Calculated properties

Formula & Space group & System & Theory & Result \\
\hline
ZrSnSSe$_{3}$ & P3m1 & P$_{\mathrm{S}}$ defect, substitution level 1/4 & PBE+D3(BJ) & lattice parameter along the a axis 3.758 angstrom; unit-cell edge length c 11.66 angstrom; average nearest-neighbor distance at the 3-coordinate dopant site 2.574 angstrom; ΔV/V (per-atom volumes) -2.129 % \\
SnSiO4 & P21 & - & PBE & lattice parameter along the a axis 5.323 angstrom; length of lattice vector b 8.975 angstrom; unit-cell edge length c 5.396 angstrom; crystallographic density D$_{x}$ 3.118 g/cc; average distance from each atom to its closest neighbor 1.684 angstrom; cell angle beta (conventional cell) 119.4 degrees \\